Computed values

the gas-phase protolysis ScCp2Cl + CH3OH → Sc(CH3O)Cp2 + HCl
functional: ωB97X-D3(BJ)
length of the reacting Sc–Cl bond in the first reactant: 2.37 Å
first-reactant Mayer bond order for the Sc–Cl bond that undergoes reaction: 1.00
net charge on the Sc atom in reactant 1 by Hirshfeld partitioning: 0.44 e
H–O interatomic distance for the bond undergoing reaction in the second reactant: 0.96 Å
H–O Mayer bond order in the second reactant (reacting bond): 0.98